Calculated properties

thallium aluminum molybdate (P3̄m1) was studied in hybrid DFT (HSE06), where its E_f equals -2.10 eV per atom. Within hybrid DFT (HSE06), Ti2Nb2N3 (C2/m) is found to have a calculated E_gap of 0.00 eV.